tetragonal Co3 Ti2 Zr1 (P4/mmm) by r2SCAN meta-GGA -> shear modulus of elasticity 75 GPa, modulus of elasticity 193 GPa
orthorhombic Al1 Rh6 Ti5 (Immm) by DFT-LDA -> shear modulus of elasticity 75 GPa, modulus of elasticity 204 GPa
Mg14CdFeSi8O32 (P-1) by r2SCAN+U -> shear modulus of elasticity 78 GPa, modulus of elasticity 196 GPa
high-temperature V3O5 (C2/c) by r2SCAN meta-GGA -> shear modulus of elasticity 85 GPa, modulus of elasticity 227 GPa
Sn5Se2I6 (C2/m) by r2SCAN+rVV10 -> shear modulus of elasticity 11 GPa, modulus of elasticity 28 GPa
tetragonal Mo4 Ta1 (I4/m) by r2SCAN meta-GGA -> shear modulus of elasticity 118 GPa, modulus of elasticity 308 GPa
cubic P1 Rh1 S1 (P213) by r2SCAN+rVV10 -> shear modulus of elasticity 118 GPa, modulus of elasticity 290 GPa
monoclinic Rh4 Sb3 Sn1 (Pm) by r2SCAN meta-GGA -> shear modulus of elasticity 62 GPa, modulus of elasticity 163 GPa
γ′-Ni3Al (Pm-3m) by r2SCAN meta-GGA -> shear modulus of elasticity 102 GPa, modulus of elasticity 261 GPa [experiment: shear modulus = 77.3 GPa (L1_2), Young's modulus = 203.1 GPa (L1_2)]
monoclinic Cu2 O7 Sr4 (C2/m) by r2SCAN+U -> shear modulus of elasticity 53 GPa, modulus of elasticity 137 GPa
monoclinic C1 Cl1 La1 (C2/m) by r2SCAN+D4 -> shear modulus of elasticity 15 GPa, modulus of elasticity 39 GPa
SmCrTeO6 (P-31c) by r2SCAN+U+rVV10 -> shear modulus of elasticity 74 GPa, modulus of elasticity 193 GPa